DFT results

formula, symmetry, system, method, remark, result
CuGaPCl, R3m, +4.5% uniaxial strain along [0001], PBE, without LO-TO splitting, highest-frequency Γ mode without LO–TO splitting 382 cm^-1
NbTaN2, P-3m1, "P-3m1 site ordering, fraction of unlike pairs = 25%", WC, -, average DOS within approximately ±0.4 eV of the Fermi level 0.190 states/eV per atom